Simulation summary

Crystal; Case; Theory; Length of the new C-Si bond in the product [Å]
α-cristobalite SiO2(101) with an F coverage of 4.9 nm⁻²; ligand transfer F* + In(CH3)3 → CH3* + InF(CH3)2, which hands CH3 to a top Si atom (originally bonded to 3 O and 1 F), surface area of 1.63 nm² per cell; r2SCAN+rVV10; 1.83